Computed values

Calculations on an O atom (of a hydroxyl; neighbours Ga at 1.83 Å (which has 4 O), In at 2.19 Å (6 O); H at 0.973 Å; 0.97 Å from the defect) at interstitial H (charge -1; as a hydroxyl; nearest metals Ga at 2.3 Å, In at 2.6 Å, In at 2.8 Å, In at 2.8 Å and Ga at 3.0 Å) in amorphous InGaZnO_x (In/Ga/Zn molar ratio 3/1/2) with DFT (r2SCAN) (remark: such values missed their lab check; a learned potential made the glass; it may ionize in a larger cell; metals trap two of the electrons, and in HSE06 such forms are almost never as stable as charge +1; the sign means little, as η is near 1) yield a quadrupole coupling C_Q of ¹⁷O of -5.90 MHz and a field-gradient asymmetry η of 0.92.
With rev-vdW-DF2, we obtain for the band of the O-H stretch of weakly hydrogen-bonded OH bonded to Hf and Si (one mode per cell) at the reacting site after the step O-HfCl3* + iPrOH → O-HfCl2(OiPr)* + HCl (earlier: HfCl4 binds at O-H and loses Cl as HCl) on (101)-oriented alpha-cristobalite SiO2 with 4.9 Q3 Si-OH surface sites per nm² (1.6 nm² cell) (remark: such values missed their lab check in r2SCAN+rVV10; the product may have lower forms) a harmonic wavenumber of 3441 cm-1.
With harmonic transition-state theory on rev-vdW-DF2, we obtain for the reaction MoCp(CO)2(NO)* → MoCp(CO)2* + NO* on Mo(321) precovered with 1.8 (Cp) per nm² (1.67 nm² cell) (remark: this method missed its lab check on clean surfaces' barriers; an adsorbed state may be short-lived; the saddle has no imaginary mode on a rigid slab; may be too fast, as any rise to the separated fragments isn't counted) a log10 of the forward rate constant in s⁻¹ (200 °C) of 1.7, a log10 of the forward rate constant in s⁻¹ (300 °C) of 3.6 and a log10 of the forward rate constant in s⁻¹ (400 °C) of 5.0.
Calculations on CH3 adsorbed on Si-terminated PtSi(011) (axes b < a < c) precovered with 3.8 CH3 per nm² (1.58 nm² cell) with rev-vdW-DF2 yield a shortest bond from adsorbate C to surface Si of 1.89 Å and a C-H bond length within the adsorbate of 1.10 Å.
Calculations on the (-6 6 7)//(-7 7 5) asymmetric tilt boundary between CsCl-type NiAl grains misoriented by 12.7° about [110] with LAK + Landauer transport (remark: the same calculation in r2SCAN missed its lab check on pure metals' clean boundaries; a form of nearly equal energy has another resistance) yield a specific resistance of 0.400 fΩ m², a mean electron reflection probability of 30.0 % and a Landauer conductance per area of 0.7502 ×10¹⁵ S/m².
Calculations on Cl incorporated on the Te sublattice (Cl(Te)) in zinc telluride (ZnTe) (net spin 1 μB at charge 0 and 0 μB at charge -1) with DD-r²SCAN (remark: one charge is never the lowest (negative U)) yield a transition level above valence band (0/-1) of 1.33 eV and a transition level below conduction band (0/-1) of 1.16 eV.
Calculations on gallium monosulfide (GaS) (P63/mmc) (β-GaS-type structure, in tension along [0001], other stresses relaxed) with r²SCAN+rVV10 (remark: the structure may change to another form before the highest stress) yield a strain energy (at 4.4% tensile strain) of 3.6 meV/atom, a strain energy (at 5% tensile strain) of 4.5 meV/atom, a strain energy (at 5.6% tensile strain) of 5.3 meV/atom, a strain energy (at 6.2% tensile strain) of 6.3 meV/atom, a strain energy (at 6.7% tensile strain) of 7.0 meV/atom and a strain energy (at 7.5% tensile strain) of 8.2 meV/atom.
Calculations on Si–O bond cleavage in the low-k organosilicate cluster model Si(CH3)(OH)2–OSi(OH)3 by HF2⁻ with NH4⁺ in aqueous solution (3 further explicit waters, etchant at 1 mol/L, its parts already together, associative path) with PBE0-D3(BJ)/SMD//B3LYP-D4 (remark: this method missed its lab check) yield a Gibbs energy of the third intermediate relative to the separated reactants (adduct, 25 °C) of 48.8 kJ/mol and a Gibbs energy of the product complex relative to the separated reactants (25 °C) of 4.1 kJ/mol.
Calculations on a Hf–N defect pair (Hf(Ge)–N(O)) in alpha-quartz germanium(IV) oxide (P3121) (charge +1, spin 1, about C1 symmetry, nucleus: Ge with 3 O at 1.73 Å and 1 N at 1.90 Å, 1.9 Å from the atom with the most spin) with r²SCAN on HSE06 geometries yield a quadrupole coupling eQVzz/h of ⁷³Ge of -17.8 MHz and a net spin on the atom (in its Voronoi cell) of -0.006 electrons.
Calculations on intralayer Mn interstitial in free-standing monolayer 2H-MoSe2 with hybrid DFT (HSE06) (remark: the same atoms are lower as another defect; such values missed their lab check) yield a transition level above valence band (+1/0) of 0.61 eV, a transition level below conduction band (+1/0) of 1.37 eV, a transition level relative to the vacuum level (+1/0) of -5.11 eV, a transition level above valence band (0/-1) of 1.66 eV, a transition level below conduction band (0/-1) of 0.32 eV and a transition level relative to the vacuum level (0/-1) of -4.06 eV.
Calculations on an O atom (of a hydroxyl; neighbours Ga at 1.82 Å (which has 4 O), In at 2.20 Å (4 O); H at 0.979 Å; 0.98 Å from the defect) at interstitial H (charge -1; as a hydroxyl; nearest metals Ga at 2.4 Å, In at 2.8 Å, In at 3.0 Å, In at 3.2 Å and Ga at 3.2 Å) in amorphous In-Ga-Zn oxide (In:Ga:Zn = 3:2:1) with HSE06 ΔSCF on r²SCAN geometries (remark: a learned potential made the glass; it may ionize in a larger cell; metals trap two of the electrons, and in HSE06 such forms are almost never as stable as charge +1; includes a lasting rearrangement of the glass; without the cell's charged background, about 0.2 eV higher per unit of positive charge) yield a core-level O 1s binding-energy shift (relative to its element's mean in the defect-free film) of 0.95 eV.
With hybrid DFT (HSE06), we obtain for missing O atom with 2 F atoms added, near the boundary of monoclinic HfO2(001) on amorphous SiO2 (2.5 Å into the monoclinic HfO2 from interface 1) (remark: one site in one model; involves a charge at which the stack's own anions bond to each other; this method missed its lab check) a transition level above valence band of monoclinic HfO2 (+2/+1) of 0.92 eV.
With hybrid DFT (HSE06), we obtain for an O atom (bonded to 1 Al at 1.74 Å and 2 Hf at 2.09 to 2.35 Å; 3.0 Å from the defect's centre; 0.2 Å into the amorphous HfO2 from the interface) at an O vacancy with added H (charge +1; 0.5 Å into the amorphous HfO2 from the interface) in a stack of amorphous HfO2 on amorphous Al2O3 (remark: one small model of the interface; includes a wider rearrangement of the stack; atoms move off their sites) an intrinsic-atomic-orbital (IAO) charge of O (ground state) of -0.86 e.
Calculations on the reaction Sc(Me-amd)Cp2* → Sc(CH3NC(CH3)NCH2)Cp2* + H* on Al/Sc-terminated Al3Sc(111) precovered with 6.9 CH3 per nm² (2.03 nm² cell, Me-amd: N,N'-dimethylacetamidinate) with harmonic transition-state theory on RPBE//rev-vdW-DF2 (remark: may be too fast, as any rise to the separated fragments isn't counted) yield a log10 of the reaction probability per collision from the gas (300 °C, if the layer doesn't block it) of -29.1.
With DFT (r2SCAN), we obtain for an O atom (bonded to 3 Ga; 2.54 Å from the defect) at interstitial H (charge +1; as a hydroxyl; nearest metals Ga at 2.4 Å, Ga at 2.5 Å, In at 2.7 Å, Ga at 2.9 Å and Ga at 3.0 Å) in amorphous In-Ga-Zn oxide (In:Ga:Zn = 2:3:1) (remark: not checked against measurements; a learned potential made the glass; without the cell's charged background, about 0.2 eV higher per unit of positive charge; with the core hole its sign may differ) an initial-state O 1s binding-energy shift (relative to its element's mean in the defect-free film) of -0.23 eV and an initial-state O 1s binding-energy shift (relative to the same atom without the defect) of 0.15 eV.
With RPBE on rescaled r²SCAN geometries, we obtain for a free-standing 2.95 nm thick (001) film of NbAs (I41md) (20 atomic layers, unlike faces with the top one Nb-terminated, with 8.3 N atoms/nm² adsorbed in an ordered layer on the top face) a density of states at the Fermi level (per atom of the conductor) of 0.254 states/(eV atom).